formula  case  functional  remark  oxygen-17 quadrupolar coupling C_Q [MHz]
gallium zinc oxide (amorphous, 2 Ga per 1 Zn)  O atom (bonded to 3 Ga; 3.65 Å from the defect) at interstitial H (charge -1; as a hydroxyl; nearest metals Ga at 2.4 Å, Zn at 2.6 Å, Zn at 2.7 Å, Zn at 3.1 Å and Ga at 3.2 Å)  LAK on r²SCAN geometries  such values missed their lab check; a learned potential made the glass; metals trap two of the electrons  4.65